First-principles data

RbAgCrO4 (P31c) by DFT (r2SCAN) → hole mass (in the ab plane) 3.3 m_e